{"compound": "Ti1 Zr1", "space_group": "P4/mmm", "method": "EAM (force field)", "enthalpy of mixing ΔH_mix with respect to pure Fm-3m zirconium and Fm-3m titanium [meV atom⁻¹]": -108.8}